Simulation summary

crystal, symmetry, system, theory, WF [eV], expt.
ReTe2 (rhenium ditelluride), No. 205, "(001) face, 9.8-Å-thick slab", PBEsol, 4.58, -
full-Heusler CrCo2Si, -, "(110) face, 7.9-Å-thick slab", optB88-vdW, 4.69, -
beta-triniobium octabromide, -, "sheet, number of layers: 1", PBE, 4.42, -
hcp Al, P63/mmc, "(10-10) surface, 9.8 Å film", revPBE+D3(BJ), 3.95, Al (phase not stated): work function 4.28 eV (polycrystal or average over low-index faces)
Pt2GeSi, Pmma, "(100) surface, 7.5 Å film", r2SCAN, 5.01, -
Nb5Sb4, No. 87, "(001) face, 7.1-Å-thick slab", PBEsol, 4.38, -
NbMo2, No. 69, "(100) face, 8.0-Å-thick slab", WC, 3.47, -
NbAlMo, No. 156, "(11-20) face, 6.8-Å-thick slab", r2SCAN+SOC, 4.47, -